BaAuBiSe3 (001) surface in P21/m, d_slab = 9.1 Å / HSE06 hybrid DFT / computed minimum vertical band gap: 2.025 eV
InAl3N4 in Cmmm, Cd substituting for In, 1 in 4 / r2SCAN meta-GGA / energy of substitution: 2.09 eV
NbMo, (110) film, thickness ≈ 9 Å, W substituted for the outermost Nb / BEEF-vdW / work function: 4.76 eV
Sc3Pd2NiSn3 in P-62m, neutral Sc vacancy (V_Sc), 27-atom supercell / r2SCAN meta-GGA / average outward breathing displacement of the defect's nearest neighbours: -0.015 angstrom / largest host-atom relaxation distance: 0.161 angstrom
Cd4HgSSe4 in Imm2, (100) surface, 6.4 Å film / DFT (PBEsol) / specific surface energy: 0.35 J/m²
Mn2Fe4Ni (10-11) surface in R-3m, d_slab = 10.5 Å / MACE-MPA-0 (machine-learned potential) / specific surface energy: 2.62 J/m²
Ag9Cu in P4/mmm / DFT (PBEsol) (remark: without LO-TO splitting) / top zone-centre optical mode: 199 1/cm
In2SnGeTe4 in P2/m, Sb substituting for Ge, 1 in 4 / DFT-LDA / energy of substitution: -0.05 eV
Sc2InN3 (001) surface in Cmcm, d_slab = 9.1 Å / DFT (PBEsol) / ionization potential (IP): 4.20 eV
FePt4 (100) surface in I4/m, d_slab = 9.2 Å / r2SCAN meta-GGA / mean nearest-neighbour distance: 2.665 angstrom / height difference between the highest and lowest nuclei in the film: 8.277 angstrom / separation of the closest pair of atoms: 2.634 angstrom
Cs4BeP2 in R-3m / DFT (PBEsol) / formation energy from the elements: -0.38 eV atom⁻¹
TaNb2N3 in P-3m1, neutral Ta vacancy (V_Ta), relative to the pure elements, supercell of 48 atoms / r2SCAN+SOC (remark: doubtful: it includes the strain energy of another functional's geometry) / formation energy E_f: 1.64 eV